DFT results

r2SCAN gives tetragonal Ca<sub>2</sub>Ag<sub>6</sub>P<sub>5</sub> in #139 a formation energy of -0.34 eV/atom. r2SCAN+rVV10 gives Ag4IBr2Cl in I-42m a formation energy of -0.39 eV/atom.